Calculated properties

formula & symmetry & system & theory & mean distance to the nearest neighbour [Å] & distance between the film's outermost nuclei [Å] & shortest distance between two atoms [Å] \\
\hline
GaPdRu2Sc4 & R-3m, #166 & (11-20)-oriented surface, 11.4 Å film & r2SCAN meta-GGA & 2.717 & 9.404 & 2.563 \\
rutile MoO2 & P42/mnm & (110) surface, 6.5 Å film & r2SCAN meta-GGA & 1.942 & 5.914 & 1.877 \\
Sn6Au2Mn & Immm, #71 & (110)-oriented surface, 11.1 Å film & r2SCAN meta-GGA & 2.834 & 9.310 & 2.800 \\
NiTa8 & I4/mmm, #139 & (110)-oriented surface, 13.5 Å film & r2SCAN meta-GGA & 2.746 & 11.18 & 2.635 \\